First-principles data

Compound, Symmetry, System, Functional, Remark, Theoretical ε(lowest unoccupied) − ε(highest occupied) [eV], net spin magnetisation per cell [Bohr magnetons], Maximum local spin moment [Bohr magnetons]
Ga6AlSb7, Cm, "neutral gallium monovacancy (site 6 of 6), 42 atoms/cell", HSE06, "doubtful: a hybrid seldom loses a moment, so this one has probably kept a false state from its start", 0.000, 0.000, 0.000